First-principles data

According to r2SCAN, hexagonal niobium dicarbide (P6/mmm) has a ρ of 7.135 g/cm3, a nearest-neighbor distance averaged over all atoms of 2.030 angstrom, a cell parameter a of 3.192 angstrom, a c of 3.084 angstrom and a mean distance between the carbon site and the 3 closest atoms of 1.843 angstrom. According to r2SCAN, hexagonal C2 Sc1 (P6/mmm) has a ρ of 4.570 g/cm3, a nearest-neighbor distance averaged over all atoms of 1.890 angstrom, a cell parameter a of 2.766 angstrom, a c of 3.784 angstrom and a mean distance between the carbon site and the 3 closest atoms of 1.597 angstrom.